Simulation summary

formula; space group; case; theory; remark; result
acac adsorbed on Rh(111); -; acac: acetylacetonate; r²SCAN+rVV10//rev-vdW-DF2; "the same calculation in rev-vdW-DF2 missed its lab check; the slab's lower magnetic state isn't used"; E_f [CH4(g)/H2O(g)/H2(g) reference] 4.42 eV
InGaZnO4 in a low-density amorphous state at 5.53 g/cm³; -; "O atom (bonded to 1 In, 1 Ga and 1 Zn; 3.78 Å from the defect) at interstitial H (charge -1; as a hydroxyl; nearest metals Ga at 2.3 Å, Ga at 2.4 Å, Ga at 3.0 Å, Ga at 3.0 Å and Ga at 3.1 Å)"; HSE06 on r²SCAN geometries; "such values missed their lab check; a learned potential made the glass; metals trap two of the electrons, and in HSE06 such forms are almost never as stable as charge +1; includes a lasting rearrangement of the glass"; oxygen-17 quadrupolar coupling C_Q 5.64 MHz
orthorhombic titanium silicide (TiSi2); Fddd, No. 70; structure type C54, axis convention c > a > b, tensile axis [011], other σ_ij = 0; r2SCAN; -; "lateral strain normal to both the tensile axis and [100] at 1% elongation -0.3 %; lateral strain normal to both the tensile axis and [100] at 2.5% elongation -0.7 %; lateral strain normal to both the tensile axis and [100] at 5% elongation -1.5 %; lateral strain normal to both the tensile axis and [100] at 7.5% elongation -2.1 %; lateral strain normal to both the tensile axis and [100] at 10% elongation -2.6 %"
gas-phase reaction Zn(iBu)Cl → ZnHCl + Me2C=CH2; -; -; CCSD(T)//PBE0-D3(BJ); not checked against measurements; ΔH‡_298K for a single step 195.3 kJ/mol
one adsorbed Mg atom on an Ru(0001) substrate; -; -; transition-state theory on RPBE with r²SCAN+rVV10's prefactor; "the same calculation in r2SCAN+rVV10 missed its lab check on barriers; only a scale, as the barrier is under 3 kT"; "per-path rate constant for hopping in the lowest-barrier direction at 25 °C 2.5e+11 s⁻¹; per-path rate constant for hopping in the lowest-barrier direction at 100 °C 3.9e+11 s⁻¹; per-path rate constant for hopping in the lowest-barrier direction at 250 °C 6.5e+11 s⁻¹; per-path rate constant for hopping in the lowest-barrier direction at 400 °C 8.6e+11 s⁻¹"
Y + Tc system (two neutral atoms in free space); -; lowest state found, V(r)/(Z_1Z_2e²/4πε_0r); scalar-relativistic r²SCAN; "not checked against measurements; r2SCAN's free Tc atom has a configuration that isn't the lowest in CCSD(T)"; "Coulomb screening factor for atoms 1 Å apart 0.00763; Coulomb screening factor for atoms 1.1 Å apart 0.00507; Coulomb screening factor for atoms 1.2 Å apart 0.00333; Coulomb screening factor for atoms 1.3 Å apart 0.00213; Coulomb screening factor for atoms 1.4 Å apart 0.00130; Coulomb screening factor for atoms 1.5 Å apart 0.000729"
pristine TiN(100); -; "reaction WCl5 → WCl4* + Cl* at a full inhibitor layer of butanethiol (bound by BuSH → C4H9S* + ½ H2; 5.6 per nm²), cell footprint 1.78 nm²"; optB88-vdW//r²SCAN+rVV10; "not checked against measurements; other bonds change too; the inhibitors move aside, over an unknown barrier; the reference layer relaxed to a lower form"; reaction energy to the adsorbed products, relative to the separated reactants 0.91 eV
gaseous AlEt; -; name: ethylaluminium; r²SCAN-D4//ωB97X-D3(BJ); this method's mean absolute error is over its lab check's limit; VIE 7.35 eV
vacancy of Se beside a vacancy of Se across the layer in free-standing monolayer 2H-WSe2; -; -; rev-vdW-DF2; such values missed their lab check; "(0/−) acceptor level above the valence band 1.41 eV; (0/−) acceptor level below the conduction band 0.19 eV; vacuum-referenced (0/-1) charge transition level -3.90 eV; (−/2−) double acceptor level above the valence band 2.18 eV; (−/2−) double acceptor level below the conduction band -0.58 eV; vacuum-referenced (-1/-2) charge transition level -3.14 eV"
gaseous ZnCp2; -; name: bis(cyclopentadienyl)zinc; ωB97M-V//ωB97X-D3(BJ); -; "Zn 4s character of the excess-electron orbital in the rearranged anion 56 %; C 2p character of the excess-electron orbital in the rearranged anion 25 %; fraction of the rearranged anion's excess-electron orbital lying outside the occupied free-atom shells 16 %; root-mean-square radius of the orbital occupied by the excess electron in the rearranged anion 2.3 Å"
Pca2_1 HfO2 (111) slab in vacuum (2 cation layers); -; polarized along c, with OH⁻ and H⁺ bound to the positive and negative surfaces respectively, each at a coverage of 1 per 45 Å²; one-shot HSE06 on r²SCAN+rVV10 orbitals and geometries; "this method missed its lab check; sensitive to the arrangement of H; the k-mesh can miss a band edge"; "bulk-referenced ionization potential of the positively polarized surface 8.09 eV; depth of the bulk valence band maximum below the vacuum level of the negative polar face 7.32 eV"
α-cristobalite SiO2(101) with 4.9 F per nm²; -; "etch step F2(g) → 2 F (near the surface, with no covalent bond to it), with none of the surface's bonds parted, where F isn't free, but shares its unpaired electron with O, 2.0 Å away (the first reaction of F2 near the Si-O back bond of (*O)SiF3; once the site has reacted with 2 HF), 1.63 nm² cell"; transition-state theory on ωB97M-V//r²SCAN+rVV10; "r2SCAN+rVV10 missed its lab check on barriers; a spin crossing wasn't calculated; another bond may react more easily; its electronic state is in doubt"; "log10 of the rate per vacant site in s⁻¹ for barrier crossing from the gas phase, 1 Torr and 25 °C -20.2; log10 of the rate per vacant site in s⁻¹ for barrier crossing from the gas phase, 1 Torr and 250 °C -10.2; log10 of the rate per vacant site in s⁻¹ for barrier crossing from the gas phase, 1 Torr and 600 °C -4.7"